Q: What does r2SCAN+U shifted to the HSE06 gap give for BaCuCrF7 [Cc]?
A: The optical absorption edge at 1 μm⁻¹ (direct transitions only) is 4.33 eV, the calculated energy difference ΔE (absorption onset minus band gap) is 0.02 eV, the optical absorption edge at 10 μm⁻¹ (direct transitions only) is 5.89 eV, the absorption coefficient at 589 nm from direct transitions is 0.00 per μm and the η_max of an ideal 0.5 μm thick solar cell (direct transitions only) is 0.0 %.

Task: estimate the r2SCAN+U+rVV10 shifted to the HSE06 gap result for C14H30CoN2O16 [P-1].
Answer: optical absorption edge at 1 μm⁻¹ (direct transitions only) 4.04 eV, calculated energy difference ΔE (absorption onset minus band gap) 0.07 eV, optical absorption edge at 10 μm⁻¹ (direct transitions only) 4.52 eV, absorption coefficient at 589 nm from direct transitions 0.00 per μm and η_max of an ideal 0.5 μm thick solar cell (direct transitions only) 0.0 %

Task: estimate the r2SCAN shifted to the HSE06 gap result for Li6OCl4 [R-3c].
Answer: optical absorption edge at 1 μm⁻¹ (direct transitions only) 6.64 eV, calculated energy difference ΔE (absorption onset minus band gap) 0.88 eV, optical absorption edge at 10 μm⁻¹ (direct transitions only) 7.55 eV, absorption coefficient at 589 nm from direct transitions 0.00 per μm and η_max of an ideal 0.5 μm thick solar cell (direct transitions only) 0.0 %

Q: What does r2SCAN+U shifted to the HSE06 gap give for LaCr4Am3O12 [Pm]?
A: The optical absorption edge at 1 μm⁻¹ (direct transitions only) is 2.85 eV, the calculated energy difference ΔE (absorption onset minus band gap) is 0.04 eV, the optical absorption edge at 10 μm⁻¹ (direct transitions only) is 3.07 eV, the absorption coefficient at 589 nm from direct transitions is 0.00 per μm and the η_max of an ideal 0.5 μm thick solar cell (direct transitions only) is 6.5 %.

Task: estimate the r2SCAN+rVV10 shifted to the HSE06 gap result for C11H16O6 [P21].
Answer: optical absorption edge at 1 μm⁻¹ (direct transitions only) 6.15 eV, calculated energy difference ΔE (absorption onset minus band gap) 0.33 eV, optical absorption edge at 10 μm⁻¹ (direct transitions only) 6.24 eV, absorption coefficient at 589 nm from direct transitions 0.00 per μm and η_max of an ideal 0.5 μm thick solar cell (direct transitions only) 0.0 %

Task: estimate the r2SCAN+rVV10 shifted to the HSE06 gap result for Al2Te2IBr [Cm].
Answer: optical absorption edge at 1 μm⁻¹ (direct transitions only) 3.36 eV, calculated energy difference ΔE (absorption onset minus band gap) 0.74 eV, optical absorption edge at 10 μm⁻¹ (direct transitions only) 4.02 eV, absorption coefficient at 589 nm from direct transitions 0.00 per μm and η_max of an ideal 0.5 μm thick solar cell (direct transitions only) 2.9 %

Q: What does r2SCAN+rVV10 shifted to the HSE06 gap give for Cs2RbAcCl6 [C2/m]?
A: The optical absorption edge at 1 μm⁻¹ (direct transitions only) is 6.59 eV, the calculated energy difference ΔE (absorption onset minus band gap) is 0.17 eV, the optical absorption edge at 10 μm⁻¹ (direct transitions only) is 7.37 eV, the absorption coefficient at 589 nm from direct transitions is 0.00 per μm and the η_max of an ideal 0.5 μm thick solar cell (direct transitions only) is 0.0 %.

Task: estimate the r2SCAN+U+rVV10 shifted to the HSE06 gap result for Mn3GeI8 [R-3m].
Answer: optical absorption edge at 1 μm⁻¹ (direct transitions only) 3.40 eV, calculated energy difference ΔE (absorption onset minus band gap) 0.27 eV, optical absorption edge at 10 μm⁻¹ (direct transitions only) 3.51 eV, absorption coefficient at 589 nm from direct transitions 0.00 per μm and η_max of an ideal 0.5 μm thick solar cell (direct transitions only) 1.8 %

Task: estimate the r2SCAN shifted to the HSE06 gap result for K2Na(NH2)3 [P42/m].
Answer: optical absorption edge at 1 μm⁻¹ (direct transitions only) 3.67 eV, calculated energy difference ΔE (absorption onset minus band gap) 0.16 eV, optical absorption edge at 10 μm⁻¹ (direct transitions only) 5.97 eV, absorption coefficient at 589 nm from direct transitions 0.00 per μm and η_max of an ideal 0.5 μm thick solar cell (direct transitions only) 0.6 %

Task: estimate the r2SCAN+rVV10 shifted to the HSE06 gap result for C10H7N3 [P-1].
Answer: optical absorption edge at 1 μm⁻¹ (direct transitions only) 3.65 eV, calculated energy difference ΔE (absorption onset minus band gap) 0.18 eV, optical absorption edge at 10 μm⁻¹ (direct transitions only) 3.89 eV, absorption coefficient at 589 nm from direct transitions 0.00 per μm and η_max of an ideal 0.5 μm thick solar cell (direct transitions only) 1.0 %

Task: estimate the r2SCAN shifted to the HSE06 gap+SOC result for Rb3TlBr4 [I4/mmm].
Answer: optical absorption edge at 1 μm⁻¹ (direct transitions only) 3.62 eV, calculated energy difference ΔE (absorption onset minus band gap) 0.00 eV, optical absorption edge at 10 μm⁻¹ (direct transitions only) 4.27 eV, absorption coefficient at 589 nm from direct transitions 0.00 per μm and η_max of an ideal 0.5 μm thick solar cell (direct transitions only) 0.8 %

Q: What does r2SCAN+rVV10 shifted to the HSE06 gap give for C16H12FIO2S [P-1]?
A: The optical absorption edge at 1 μm⁻¹ (direct transitions only) is 4.23 eV, the calculated energy difference ΔE (absorption onset minus band gap) is 0.00 eV, the optical absorption edge at 10 μm⁻¹ (direct transitions only) is 4.39 eV, the absorption coefficient at 589 nm from direct transitions is 0.00 per μm and the η_max of an ideal 0.5 μm thick solar cell (direct transitions only) is 0.0 %.

Q: What does r2SCAN+rVV10 shifted to the HSE06 gap give for RbAgAl2Cl8 [P-3]?
A: The optical absorption edge at 1 μm⁻¹ (direct transitions only) is 6.83 eV, the calculated energy difference ΔE (absorption onset minus band gap) is 1.49 eV, the optical absorption edge at 10 μm⁻¹ (direct transitions only) is 7.11 eV, the absorption coefficient at 589 nm from direct transitions is 0.00 per μm and the η_max of an ideal 0.5 μm thick solar cell (direct transitions only) is 0.0 %.

Q: What does r2SCAN+rVV10 shifted to the HSE06 gap give for BaH2At [Fmmm]?
A: The optical absorption edge at 1 μm⁻¹ (direct transitions only) is 4.25 eV, the calculated energy difference ΔE (absorption onset minus band gap) is 0.57 eV, the optical absorption edge at 10 μm⁻¹ (direct transitions only) is 4.42 eV, the absorption coefficient at 589 nm from direct transitions is 0.00 per μm and the η_max of an ideal 0.5 μm thick solar cell (direct transitions only) is 0.0 %.

Task: estimate the r2SCAN+U shifted to the HSE06 gap result for vanadium(III) fluoride [P21/c].
Answer: optical absorption edge at 1 μm⁻¹ (direct transitions only) 3.24 eV, calculated energy difference ΔE (absorption onset minus band gap) 0.23 eV, optical absorption edge at 10 μm⁻¹ (direct transitions only) 3.53 eV, absorption coefficient at 589 nm from direct transitions 0.00 per μm and η_max of an ideal 0.5 μm thick solar cell (direct transitions only) 2.4 %

Q: What does r2SCAN shifted to the HSE06 gap give for SrYAlS4 [P21/m]?
A: The optical absorption edge at 1 μm⁻¹ (direct transitions only) is 3.77 eV, the calculated energy difference ΔE (absorption onset minus band gap) is 1.11 eV, the optical absorption edge at 10 μm⁻¹ (direct transitions only) is 4.22 eV, the absorption coefficient at 589 nm from direct transitions is 0.00 per μm and the η_max of an ideal 0.5 μm thick solar cell (direct transitions only) is 0.9 %.

Task: estimate the r2SCAN+U shifted to the HSE06 gap result for MgCoGeO4 [Imma].
Answer: optical absorption edge at 1 μm⁻¹ (direct transitions only) 4.29 eV, calculated energy difference ΔE (absorption onset minus band gap) 1.10 eV, optical absorption edge at 10 μm⁻¹ (direct transitions only) 5.52 eV, absorption coefficient at 589 nm from direct transitions 0.00 per μm and η_max of an ideal 0.5 μm thick solar cell (direct transitions only) 0.2 %

Task: estimate the r2SCAN shifted to the HSE06 gap result for KTl3Cr2O8 [P-3m1].
Answer: optical absorption edge at 1 μm⁻¹ (direct transitions only) 3.48 eV, calculated energy difference ΔE (absorption onset minus band gap) 0.15 eV, optical absorption edge at 10 μm⁻¹ (direct transitions only) 3.67 eV, absorption coefficient at 589 nm from direct transitions 0.00 per μm and η_max of an ideal 0.5 μm thick solar cell (direct transitions only) 1.3 %

Task: estimate the r2SCAN+rVV10 shifted to the HSE06 gap result for CsInI4 [P21/c].
Answer: optical absorption edge at 1 μm⁻¹ (direct transitions only) 3.24 eV, calculated energy difference ΔE (absorption onset minus band gap) 0.11 eV, optical absorption edge at 10 μm⁻¹ (direct transitions only) 3.75 eV, absorption coefficient at 589 nm from direct transitions 0.00 per μm and η_max of an ideal 0.5 μm thick solar cell (direct transitions only) 2.5 %

Task: estimate the r2SCAN shifted to the HSE06 gap result for Sr4ZrTi3O12 [Pmmm].
Answer: optical absorption edge at 1 μm⁻¹ (direct transitions only) 3.96 eV, calculated energy difference ΔE (absorption onset minus band gap) 0.41 eV, optical absorption edge at 10 μm⁻¹ (direct transitions only) 4.27 eV, absorption coefficient at 589 nm from direct transitions 0.00 per μm and η_max of an ideal 0.5 μm thick solar cell (direct transitions only) 0.0 %

Task: estimate the r2SCAN shifted to the HSE06 gap result for K2NaPbF8 [P2/m].
Answer: optical absorption edge at 1 μm⁻¹ (direct transitions only) 4.17 eV, calculated energy difference ΔE (absorption onset minus band gap) 0.10 eV, optical absorption edge at 10 μm⁻¹ (direct transitions only) 5.46 eV, absorption coefficient at 589 nm from direct transitions 0.00 per μm and η_max of an ideal 0.5 μm thick solar cell (direct transitions only) 0.0 %

Q: What does r2SCAN shifted to the HSE06 gap give for TlLuBeS3 [Cmcm]?
A: The optical absorption edge at 1 μm⁻¹ (direct transitions only) is 3.51 eV, the calculated energy difference ΔE (absorption onset minus band gap) is 0.47 eV, the optical absorption edge at 10 μm⁻¹ (direct transitions only) is 3.97 eV, the absorption coefficient at 589 nm from direct transitions is 0.00 per μm and the η_max of an ideal 0.5 μm thick solar cell (direct transitions only) is 1.1 %.

Q: What does r2SCAN+U shifted to the HSE06 gap give for Fr3MnF6 [I4/mmm]?
A: The optical absorption edge at 1 μm⁻¹ (direct transitions only) is 3.60 eV, the calculated energy difference ΔE (absorption onset minus band gap) is 0.17 eV, the optical absorption edge at 10 μm⁻¹ (direct transitions only) is 6.83 eV, the absorption coefficient at 589 nm from direct transitions is 0.00 per μm and the η_max of an ideal 0.5 μm thick solar cell (direct transitions only) is 0.5 %.

Q: What does r2SCAN shifted to the HSE06 gap give for Ba2Cu(PO4)2 [C2/m]?
A: The optical absorption edge at 1 μm⁻¹ (direct transitions only) is 4.21 eV, the calculated energy difference ΔE (absorption onset minus band gap) is 0.05 eV, the optical absorption edge at 10 μm⁻¹ (direct transitions only) is 4.21 eV, the absorption coefficient at 589 nm from direct transitions is 0.00 per μm and the η_max of an ideal 0.5 μm thick solar cell (direct transitions only) is 0.0 %.

Task: estimate the r2SCAN shifted to the HSE06 gap result for YInTeO6 [P-31c].
Answer: optical absorption edge at 1 μm⁻¹ (direct transitions only) 5.02 eV, calculated energy difference ΔE (absorption onset minus band gap) 0.29 eV, optical absorption edge at 10 μm⁻¹ (direct transitions only) 5.84 eV, absorption coefficient at 589 nm from direct transitions 0.00 per μm and η_max of an ideal 0.5 μm thick solar cell (direct transitions only) 0.0 %

Task: estimate the r2SCAN shifted to the HSE06 gap result for Ag2ZrF6 [C2/c].
Answer: optical absorption edge at 1 μm⁻¹ (direct transitions only) 5.06 eV, calculated energy difference ΔE (absorption onset minus band gap) 0.82 eV, optical absorption edge at 10 μm⁻¹ (direct transitions only) 6.34 eV, absorption coefficient at 589 nm from direct transitions 0.00 per μm and η_max of an ideal 0.5 μm thick solar cell (direct transitions only) 0.0 %

Task: estimate the r2SCAN shifted to the HSE06 gap result for Sr2SiO4 [P21/m].
Answer: optical absorption edge at 1 μm⁻¹ (direct transitions only) 6.75 eV, calculated energy difference ΔE (absorption onset minus band gap) 0.83 eV, optical absorption edge at 10 μm⁻¹ (direct transitions only) 7.34 eV, absorption coefficient at 589 nm from direct transitions 0.00 per μm and η_max of an ideal 0.5 μm thick solar cell (direct transitions only) 0.0 %

Q: What does r2SCAN shifted to the HSE06 gap give for Na6Ca3P4S16 [R3m]?
A: The optical absorption edge at 1 μm⁻¹ (direct transitions only) is 3.82 eV, the calculated energy difference ΔE (absorption onset minus band gap) is 0.37 eV, the optical absorption edge at 10 μm⁻¹ (direct transitions only) is 4.75 eV, the absorption coefficient at 589 nm from direct transitions is 0.00 per μm and the η_max of an ideal 0.5 μm thick solar cell (direct transitions only) is 0.2 %.

Q: What does r2SCAN shifted to the HSE06 gap give for Ca2(OH)2BrCl [P3m1]?
A: The optical absorption edge at 1 μm⁻¹ (direct transitions only) is 5.91 eV, the calculated energy difference ΔE (absorption onset minus band gap) is 0.11 eV, the optical absorption edge at 10 μm⁻¹ (direct transitions only) is 6.96 eV, the absorption coefficient at 589 nm from direct transitions is 0.00 per μm and the η_max of an ideal 0.5 μm thick solar cell (direct transitions only) is 0.0 %.

Q: What does r2SCAN shifted to the HSE06 gap give for YSbO3 [R3m]?
A: The optical absorption edge at 1 μm⁻¹ (direct transitions only) is 4.90 eV, the calculated energy difference ΔE (absorption onset minus band gap) is 0.13 eV, the optical absorption edge at 10 μm⁻¹ (direct transitions only) is 4.98 eV, the absorption coefficient at 589 nm from direct transitions is 0.00 per μm and the η_max of an ideal 0.5 μm thick solar cell (direct transitions only) is 0.0 %.

Q: What does r2SCAN+rVV10 shifted to the HSE06 gap give for RbNa2LaBr6 [R3]?
A: The optical absorption edge at 1 μm⁻¹ (direct transitions only) is 5.78 eV, the calculated energy difference ΔE (absorption onset minus band gap) is 0.05 eV, the optical absorption edge at 10 μm⁻¹ (direct transitions only) is 5.86 eV, the absorption coefficient at 589 nm from direct transitions is 0.00 per μm and the η_max of an ideal 0.5 μm thick solar cell (direct transitions only) is 0.0 %.

Task: estimate the r2SCAN+rVV10 shifted to the HSE06 gap result for C14H20N2O2 [P21/c].
Answer: optical absorption edge at 1 μm⁻¹ (direct transitions only) 4.05 eV, calculated energy difference ΔE (absorption onset minus band gap) 0.00 eV, optical absorption edge at 10 μm⁻¹ (direct transitions only) 4.07 eV, absorption coefficient at 589 nm from direct transitions 0.00 per μm and η_max of an ideal 0.5 μm thick solar cell (direct transitions only) 0.0 %